First-principles data

SiO2 of CHA topology incorporating 8 CF2 linkers
functional: r²SCAN-D4
H2O binding energy (BE): 61.9 kJ/mol
calculated density: 1.88 g/cm^3

hafnium in a silica zeolite of FER topology with 2 germanium atoms
functional: PBE-D3
H2O binding energy (BE): 87.3 kJ/mol
calculated density: 2.10 g/cm^3
pore limiting diameter: 4.3 Å

TON-SiO2 (3 –CH2– linkers)
functional: r²SCAN-D4
H2O binding energy (BE): 47.1 kJ/mol
calculated density: 1.94 g/cm^3